DFT results

wurtzite ZnTe(11-20) surface (8.6 Å thin film) was studied in PBEsol, where its IP equals 5.36 eV. As measured, ZnTe (F-43m) has an ionisation energy of 5.79 eV. Within HSE06@PBE, tetragonal Be1 Cd1 P4 Sn2(1 0 0) surface in I-4, No. 82 (5.7 Å thin film) is found to have a computed E_g^dir of 1.602 eV.